DFT results

We ran PET-MAD-S 1.6 (machine-learned potential) on Pb2MgZnSe4 (Pm) and found that its formation energy is -0.82 eV per atom.